Calculated properties

PtGe (space group P63mc)
functional: vdW-DF-cx
density of states within about 0.2 eV of the Fermi level: 0.424 states/eV per atom
mean Fermi velocity: 3.872 10⁵ m/s
energy relative to the Pnma structure: 289.4 meV/atom

Be₃CoO₄ (space group Amm2)
functional: r2SCAN+rVV10
remark: not the ground state; doubtful: it includes the strain energy of another functional's geometry
formation energy: -2.41 eV per atom

In₄Li₅ (space group P3̄m1), uniaxially strained by +1.6% along [112̄0]
functional: r2SCAN
density of states within about 0.2 eV of the Fermi level: 0.159 states/eV per atom
energy relative to the unstrained cell: 0.708 meV/atom
uniaxial stress, positive in tension: 1.042 GPa

In3GaN4 (space group P63mc)
functional: GFN1-xTB (tight binding)
volume: 16.1 Å³ per atom